crystal; symmetry; system; theory; remark; result
orthorhombic NbRu5; Cmmm, No. 65; at the lattice parameters of NbNi5; r2SCAN; -; minimum optical phonon frequency ω_min at the Γ point (imaginary modes negative) 210.6 cm-1
monoclinic CsRbAuF6; Cm, No. 8; +3% (010) biaxial strain, out-of-plane dimension fixed; PBEsol; -; minimum optical phonon frequency ω_min at the Γ point (imaginary modes negative) 46.81 cm-1
trigonal Ca2MnI6; P-31m, No. 162; -; r²SCAN+rVV10; -; minimum optical phonon frequency ω_min at the Γ point (imaginary modes negative) 35.71 cm-1
Pb4CdSe2Te3; R3m; -; r2SCAN; -; minimum optical phonon frequency ω_min at the Γ point (imaginary modes negative) 29.39 cm-1
RbNaLi2Se2; P4mm; -; PET-OMat-S (machine-learned potential); -; "minimum optical phonon frequency ω_min at the Γ point (imaginary modes negative) 65.48 cm-1; average lattice thermal conductivity at 300 K 1.288 W/mK; lattice thermal conductivity perpendicular to the c axis at 300 K 1.663 W/mK; phonon thermal conductivity along the c-axis at 300 K 0.538 W/mK; direction-averaged lattice contribution to the thermal conductivity at 300 K with every element isotopically pure 1.299 W/mK"
Cu2HgGeSe2Te2; Fmm2; +1.6% biaxial strain in the (010) plane; PBEsol; -; minimum optical phonon frequency ω_min at the Γ point (imaginary modes negative) 30.18 cm-1
tetragonal CaGa3Al; I4mm, No. 107; under an applied pressure of 8 GPa; PBEsol; -; minimum optical phonon frequency ω_min at the Γ point (imaginary modes negative) -40.19 cm-1
Ta3Mo; Immm; -; SevenNet-0 (machine-learned potential); -; minimum optical phonon frequency ω_min at the Γ point (imaginary modes negative) 67.72 cm-1
tetragonal La2Ga2AlAs5; I-4m2, No. 119; at the lattice parameters of In2Ga2AlAs5; PBEsol; -; minimum optical phonon frequency ω_min at the Γ point (imaginary modes negative) -63.92 cm-1
cubic CuCoP; F-43m, No. 216; -; r2SCAN; -; minimum optical phonon frequency ω_min at the Γ point (imaginary modes negative) 218.7 cm-1
RbMgAuSe2; Cmme; -; r2SCAN; -; "minimum optical phonon frequency ω_min at the Γ point (imaginary modes negative) 29.69 cm-1; average high-frequency dielectric constant 4.661; direction-averaged n(0) 2.159"
monoclinic Ca2Cu4SeS3; Cm, No. 8; -; SevenNet-l3i5+D3(BJ) (machine-learned potential); -; minimum optical phonon frequency ω_min at the Γ point (imaginary modes negative) 55.84 cm-1
rhombohedral KHBr2; R-3m, No. 166; -3.6% uniaxial strain parallel to [1-100]; HSE06; -; minimum optical phonon frequency ω_min at the Γ point (imaginary modes negative) 51.35 cm-1
cubic MgTiRuIr; F-43m, No. 216; (111)-plane biaxial strain: -1%; HSE06; -; minimum optical phonon frequency ω_min at the Γ point (imaginary modes negative) 176.4 cm-1
orthorhombic Hf2MoCN2; Imm2, No. 44; -; SevenNet-l3i5 (machine-learned potential); -; minimum optical phonon frequency ω_min at the Γ point (imaginary modes negative) 81.06 cm-1
AgNi4Sn; F-43m; -; PBEsol; -; minimum optical phonon frequency ω_min at the Γ point (imaginary modes negative) 76.65 cm-1
tetragonal SnGeAs2; I-42d, No. 122; at the lattice parameters of ZnGeAs2; PBEsol; -; minimum optical phonon frequency ω_min at the Γ point (imaginary modes negative) -105.0 cm-1
orthorhombic La2PtCu; Amm2, No. 38; (100)-plane biaxial strain: -2.4%; r2SCAN; -; minimum optical phonon frequency ω_min at the Γ point (imaginary modes negative) 70.93 cm-1
trigonal CdZn2Te3; P3m1, No. 156; -; Stillinger-Weber (force field); -; minimum optical phonon frequency ω_min at the Γ point (imaginary modes negative) 44.79 cm-1
Ti3N; R-3c; -; PET-MAD-S 1.6 (machine-learned potential); -; minimum optical phonon frequency ω_min at the Γ point (imaginary modes negative) 145.7 cm-1
AuPd2Al4; Cmmm; -; PBEsol; -; "minimum optical phonon frequency ω_min at the Γ point (imaginary modes negative) 80.94 cm-1; electron-phonon coupling strength λ 0.425; mean free path le of conduction electrons at 300 K 12.54 nm"
cubic dinickel orthosilicate; Fd-3m, No. 227; (111)-plane biaxial strain: -1.5%; HSE06; -; minimum optical phonon frequency ω_min at the Γ point (imaginary modes negative) 170.3 cm-1
Cs2TiF4Cl2; C2/m; +0.8% biaxial strain in the (001) plane; PBEsol; -; "minimum optical phonon frequency ω_min at the Γ point (imaginary modes negative) 42.46 cm-1; average high-frequency dielectric constant 2.382; direction-averaged n(0) 1.544"
AlNbO4; I41md; -; AM05; -; minimum optical phonon frequency ω_min at the Γ point (imaginary modes negative) 40.32 cm-1
tetragonal BaCdCu2Zn; I-4m2, No. 119; at the lattice parameters of BaCdAu2Zn; PBEsol; doubtful: it relaxed to a cell whose proportions differ from the given one's by over 8%; minimum optical phonon frequency ω_min at the Γ point (imaginary modes negative) 71.32 cm-1
rhombohedral Ba3GeS4O; R3m, No. 160; -; HSE06; -; minimum optical phonon frequency ω_min at the Γ point (imaginary modes negative) 41.16 cm-1
orthorhombic Zr4CN; Cmmm, No. 65; (010)-plane biaxial strain: -2%; HSE06; -; minimum optical phonon frequency ω_min at the Γ point (imaginary modes negative) 67.59 cm-1
cubic TaNiSi; F-43m, No. 216; under an applied pressure of 15 GPa; r2SCAN; -; minimum optical phonon frequency ω_min at the Γ point (imaginary modes negative) 268.1 cm-1
orthorhombic CrCu5; Cmmm, No. 65; -; PET-OMat-S (machine-learned potential); not the ground state; minimum optical phonon frequency ω_min at the Γ point (imaginary modes negative) 145.2 cm-1
trigonal MgLaNi2Bi2; P-3m1, No. 164; -; PET-OMat-S (machine-learned potential); -; minimum optical phonon frequency ω_min at the Γ point (imaginary modes negative) 53.04 cm-1
orthorhombic tantalum disilicide; Cmcm, No. 63; -; MACE-MPA-0 (machine-learned potential); -; minimum optical phonon frequency ω_min at the Γ point (imaginary modes negative) 81.71 cm-1
pyroxene-type BiGaO3; -; -; PBEsol; -; "minimum optical phonon frequency ω_min at the Γ point (imaginary modes negative) 17.07 cm-1; average high-frequency dielectric constant 5.325; direction-averaged n(0) 2.308"